1T-hafnium(IV) sulfide (space group P-3m1), -4.5% uniaxial strain along [11-20] by HSE06+D3(BJ) => calculated smallest direct gap 2.372 eV
WMo$_2$Se$_2$Te$_4$ (space group P3m1), +2% biaxial strain in the (0001) plane, other dimensions held by SCAN+rVV10 => mean in-plane stress, positive in tension 3.264 GPa
Y$_2$Sc$_2$As$_3$S (space group Cmmm) by r2SCAN+rVV10 (remark: doubtful: it includes the strain energy of another functional's geometry) => formation energy -1.9 eV/atom
TiMo$_2$Ir (space group F-43m) by MACE-MPA-0 (machine-learned potential) => shear modulus (Hill average) 74.46 GPa, Young's modulus (Hill average) 203.6 GPa, elastic constant C11 350.4 GPa, elastic constant C12 208.9 GPa, elastic constant C44 77.05 GPa, Poisson's ratio (Hill average) 0.367
phosphorus(III) chloride (space group P6$_3$) by HSE06+D3 => lowest optical phonon at the zone centre (negative if imaginary) 30.61 cm⁻¹
copper indium ditelluride (space group I-42d), +1.8% shear strain between [110] and [001] by CHGNet 0.3.0 (machine-learned potential) => lowest optical phonon at the zone centre (negative if imaginary) 18.20 cm⁻¹
Li$_2$RhIn (space group F-43m) by PBEsol+DMFT => largest lasting moment of a d shell in the paramagnet 0.043 μB, largest instantaneous moment of a d shell 1.077 μB, mass enhancement of the quasiparticles 1.069
LaAuZnSb$_2$ (space group P3m1) by HSE => formation energy -0.7 eV/atom
Ta$_3$Pd (space group Pm-3n) by PET-OMAD-S (machine-learned potential) (remark: without LO-TO splitting) => highest zone-center phonon 241 cm-1
InCu (space group P6$_3$/mmc) by r2SCAN+SOC => density of states within about 0.2 eV of the Fermi level 0.426 states/eV per atom, mean Fermi velocity 10.57 10⁵ m/s
TaWMo2 (space group C2/m) by BEEF-vdW => volume 16 Å³/atom
BiGaO$_3$ (space group Cm), +2% biaxial strain in the (001) plane by HSE => calculated band gap 3.6 eV
Mg$_2$ZrO$_4$ (space group Imma) by r2SCAN+D3(BJ)-ATM => calculated smallest direct gap 4.421 eV
Ca$_6$MgCd$_3$InGa (space group I4mm) by r²SCAN => volume 28 Å³/atom
MgZnO$_2$ (space group I4$_1$/amd), -0.8% uniaxial strain along [001] by r²SCAN => lattice constant a 4.239 Å, lattice constant c 8.448 Å, density 5.325 g/cm³, mean distance to the nearest neighbour 2.087 Å, shortest distance from Mg to its first shell of neighbours 2.076 Å, longest distance from Mg to its first shell of neighbours 2.120 Å
Al$_3$P$_2$As (space group P3m1) by ωB97X => calculated band gap 6.5 eV
Ni$_4$InAl$_3$ (space group P4/mmm) by GGA-PBEsol => elastic constant C33 216.1 GPa, elastic constant C44 93.86 GPa, Poisson's ratio (Hill average) 0.324, longitudinal speed of sound in a polycrystal 5.878 km/s, transverse speed of sound in a polycrystal 3.000 km/s, elastic Debye temperature 430.9 K
Ti$_6$N (space group P-31m) by GGA-PBEsol (remark: without LO-TO splitting) => highest zone-center phonon 575 cm-1
Cd$_2$Mg$_3$S$_3$Se$_2$ (space group R3m) by LDA => bulk modulus 60 GPa
Ba$_4$SbCl$_5$ (space group Immm) by GGA-PBEsol (remark: doubtful: differences from other cells or methods may come from unequal k-meshes, smearings or other settings) => mean electronic relative permittivity 4.220
SrAuO$_2$ (space group R-3m) by HSE03 (remark: doubtful: the cell isn't fully relaxed) => calculated band gap 0.0 eV
RuSbAs (space group P2$_1$/c) by GGA-PBEsol => formation energy -0.2 eV/atom
Mo$_3$WN$_2$ (space group Pmm2), -1% uniaxial strain along [001] by LDA => density of states within about 0.2 eV of the Fermi level 0.371 states/eV per atom
TiZn$_5$ (space group Cmmm) by r²SCAN => density 7.185 g/cm³, mean distance to the nearest neighbour 2.638 Å, lattice constant a 3.905 Å, lattice constant b 11.13 Å, lattice constant c 3.985 Å, mean distance from the Ti site to its 12 nearest neighbours 2.748 Å